1. LuMg$_{2}$TaN$_{4}$ in P2/c: G0W0 with spin-orbit coupling calculated band gap 1.79 eV
2. CaCoO(AsO$_{4}$) in P-1: DFT (r2SCAN) largest atomic moment 2.69 μB, magnetisation 0.00 T, lead of parallel spins over the best other order -211 meV per magnetic atom